MS-B86bl run on Ta2CSb2 (space group R-3m) finished: DOS within ~0.2 eV of EF = 0.427 states/eV per atom